(1 1 2)-oriented PrMg6Si2 surface in No. 123 by RPBE => RPBE E_ads(NH3, molecular) -0.62 eV
DyCuSi in P63/mmc, (10-12) surface by RPBE => RPBE E_ads(NH3, molecular) -0.77 eV
(1 0 2)-oriented MgGa2SiAs4 surface in No. 121 by RPBE => RPBE E_ads(NH3, molecular) -0.91 eV
(1 1 0)-oriented L21 Ni2TaGa surface by RPBE => RPBE E_ads(NH3, molecular) -1.10 eV
(1 0 1)-oriented BaSrBi3 surface in No. 52 by RPBE => RPBE E_ads(NH3, molecular) -0.59 eV
(10-10)-oriented Y2InSe surface in No. 194 by RPBE => RPBE E_ads(NH3, molecular) -0.73 eV
(01-12)-oriented V5Ga2C3 surface in No. 166 by RPBE => RPBE E_ads(NH3, molecular) -0.66 eV
Ba2Nb5O9 in P4/mmm, (001) surface by RPBE => RPBE E_ads(NH3, molecular) -0.49 eV